CaPtBi [F-43m]; DFT-r2SCAN; bulk modulus: 72 GPa
Cs2Au5In8 [P3m1]; DFT-r2SCAN; bulk modulus: 34 GPa
HfSi2O6 [C2/c]; DFT-r2SCAN; bulk modulus: 106 GPa
BaPbV2O7 [P2_1/c]; r2SCAN+rVV10; bulk modulus: 49 GPa